## tantalum diboride (TaB2) [P6/mmm], interstitial O diffusion, highest TS for 2D diffusion in the (001) plane, O coordination: 2 B
r²SCAN results
remark: the real crystal is probably full of vacancies, unlike this ideal one
lower vibrational energy ħω of O perpendicular to the migration path (host atoms fixed): 82 meV
higher vibrational energy ħω of O perpendicular to the migration path (host atoms fixed): 100 meV

## ZrN [Fm-3m], interstitial O, most stable site, O next to 4 Zr and 4 N
r²SCAN results
lowest of the three local vibrational mode energies of O (host atoms fixed): 81 meV
O LVM energy (middle of 3 modes, fixed host): 81 meV
highest vibrational mode energy ħω of O (host atoms fixed): 81 meV

## ditungsten carbide (W2C) [P-31m], interstitial O diffusion, highest saddle point for diffusion in the (001) plane, O coordinated by 6 W and 2 C
r²SCAN results
lower vibrational energy ħω of O perpendicular to the migration path (host atoms fixed): 52 meV
higher vibrational energy ħω of O perpendicular to the migration path (host atoms fixed): 73 meV